InGaZnO$_{4}$ [P2/m, #10], $\mathrm{Ga_{Zn}}$–$\mathrm{O_{i}}$ complex, Ga and Zn arranged in rows, defect of C1 symmetry in the -1 charge state; HSE06 at r²SCAN's lattice (remark: further local modes may be missing); mean O–Ga distance (defect O to 2 Ga neighbours): 1.806 Å
TaC [Fm-3m], dissolved Mo, rich limits set by the pure elements or spontaneous vacancies, ignoring other compounds; optB86b-vdW on r²SCAN geometries (remark: the same calculation in r2SCAN missed its lab check; this route is in doubt); Q (V_Ta mechanism, equilibrium, Ta-rich, from the most stable site): 8.06 eV; equilibrium activation energy for diffusion by the Ta vacancy mechanism, relative to its most stable site (C-rich limit): 7.46 eV